Computed values

Crystal, System, Method, Remark, Result
dried a-SiO2 slab with a free OH coverage of 1.4 nm⁻² and strained Si exposed at the surface, "C atom (bonded to 3 H and C; one of 3 alike) of intact adsorbed (3-aminopropyl)triethoxysilane, surface coverage 0.69 nm⁻²", r2SCAN ΔSCF on r2SCAN+rVV10 geometries, "its lab check passed, but had no case like this; one small patch, and a learned potential made the glass; the surface is metastable, as it has a lower form", binding energy E_b of the carbon 1s level with respect to the vacuum level of the surface without adsorbates (calibrated to one measured line) 290.96 eV
"Ru(0001), with a quarter layer of O in hcp hollows (2×2)", "C atom (bonded to H, 2 C and Ni; one of 4 alike) of intact adsorbed NiCp2, coverage 0.99 per nm²", RPBE ΔSCF on r2SCAN+rVV10 geometries, "its lab check passed, but had no case like this; partly dissociated, with a bond stretched by over 18%", "C 1s BE (vs. E_F, one-point calibration to experiment) 283.61 eV"
clean (1-102) face of Al2O3 in the alpha phase, "C atom (bonded to H, N and C; one of 2 alike) of intact adsorbed pyridine, surface coverage 0.82 nm⁻²", HSE06 ΔSCF on r2SCAN+rVV10 geometries, "less sure, as electrons probably drifted into a level that the hole pulls down", binding energy E_b of the carbon 1s level with respect to the vacuum level of the surface without adsorbates (calibrated to one measured line) 291.70 eV
"Mo(110), with half a layer of O in threefold hollows (2×1)", "C atom (in C3H8N; bonded to 2 H, N and C) of reacted Hf(NEtMe)4 (split into C9H24HfN3 (on Mo and O) and C3H8N (on Mo)), coverage 0.55 per nm²", PBEsol ΔSCF on r2SCAN+rVV10 geometries, "its lab check passed, but had no case like this; other products may be lower", "C 1s BE (vs. E_F, one-point calibration to experiment) 285.17 eV"
bare (111)-oriented rhodium surface, "C atom (bonded to H and 2 C, and to Rh of the surface; one of 4 alike) of intact adsorbed RuCp2, surface coverage 1.01 nm⁻²", PBEsol ΔSCF on r2SCAN+rVV10 geometries, "its lab check passed, but had no case like this; partly dissociated, with a bond stretched by over 18%; at best metastable, as a reacted form is lower", "C 1s BE (vs. E_F, one-point calibration to experiment) 283.83 eV"
amorphous InGaZnO4 surface with OH at an areal density of 6.9 nm⁻², "C atom (in a molecule with no bond to the surface; bonded to H, 2 C and Co; one of 5 alike) of intact adsorbed CoCp(CO)2, surface coverage 0.86 nm⁻²", PBEsol ΔSCF on r2SCAN+rVV10 geometries, "its lab check passed, but had no case like this; one small patch, and a learned potential made the glass; the surface is metastable, as it has a lower form", binding energy E_b of the carbon 1s level with respect to the vacuum level of the surface without adsorbates (calibrated to one measured line) 290.34 eV
clean Cu2O(111) surface, "C atom (in C8H21N2Si; bonded to 3 H and C; one of 4 alike) of reacted SiH2(NEt2)2 (split into C8H21N2Si (on Cu and O) and H (on Cu)), surface coverage 0.81 nm⁻²", r2SCAN ΔSCF on r2SCAN+rVV10 geometries, "its lab check passed, but had no case like this; another termination may be more stable; the surface is metastable, as it has a lower form; includes a rearrangement of the slab; other products may be lower", binding energy E_b of the carbon 1s level with respect to the vacuum level of the surface without adsorbates (calibrated to one measured line) 290.54 eV
bare (110)-oriented tungsten surface, "C atom (bonded to 3 H and Al, and to W of the surface; one of 3 alike) of intact adsorbed AlMe3, surface coverage 0.88 nm⁻²", PBEsol ΔSCF on r2SCAN+rVV10 geometries, "its lab check passed, but had no case like this; at best metastable, as a reacted form is lower", "C 1s BE (vs. E_F, one-point calibration to experiment) 283.48 eV"
bare Ir(111), "C atom (bonded to 3 H and C; one of 4 alike) of intact adsorbed SiH2(NEt2)2, coverage 0.63 per nm²", r2SCAN ΔSCF on r2SCAN+rVV10 geometries, "its lab check passed, but had no case like this; at best metastable, as a reacted form is lower", "C 1s BE (vs. E_F, one-point calibration to experiment) 284.13 eV"
2×1-reconstructed Si(100) slab with both atoms of every dimer singly F-terminated, "C atom (bonded to 3 H and N; one of 10 alike) of intact adsorbed Ta(NMe2)5, surface coverage 0.85 nm⁻²", r2SCAN ΔSCF on r2SCAN+rVV10 geometries, "its lab check passed, but had no case like this; at best metastable, as a reacted form is lower", binding energy E_b of the carbon 1s level with respect to the vacuum level of the surface without adsorbates (calibrated to one measured line) 291.00 eV
bare Cu(111), "C atom (bonded to 3 H and O; one of 2 alike) of intact adsorbed SiMe2(OMe)2, coverage 1.14 per nm²", RPBE ΔSCF on r2SCAN+rVV10 geometries, "its lab check passed, but had no case like this; the hole is probably overscreened in this small cell", "C 1s BE (vs. E_F, one-point calibration to experiment) 286.67 eV"
"bare NiSi(010), in the setting Pnma, whose b is the shortest axis", "C atom (bonded to 3 H and B, and to Si of the surface) of intact adsorbed BMe3, coverage 0.89 per nm²", PBEsol ΔSCF on r2SCAN+rVV10 geometries, "its lab check passed, but had no case like this; the thin slab distorts; the surface is metastable, as it has a lower form", "C 1s BE (vs. E_F, one-point calibration to experiment) 284.43 eV"